Within HSE12, Al₂Ga₃InAs₂Sb₄ [P1, No. 1] (under uniaxial strain of +1% in the [010] direction) is found to have a theoretical smallest direct gap of 1.171 eV.
Within SCAN0, Sn₃CdS₃Se [R3m, No. 160] is found to have a theoretical smallest direct gap of 0.943 eV.
Within N12, Sr4GeTeSe4 [I4/m] (on the lattice of Ca4GeTeSe4) is found to have a theoretical smallest direct gap of 1.436 eV.
ZrPbO₃ [Pbam, No. 55] (+3% (001) biaxial strain, out-of-plane dimension fixed) was studied in PBEsol, where its theoretical smallest direct gap equals 2.748 eV.